Mn2Fe2Co3Ni in P4/mmm, species: F2, start: crystal by GGA-PBE → relative mass taken up as F₂ in the first step 8.3 %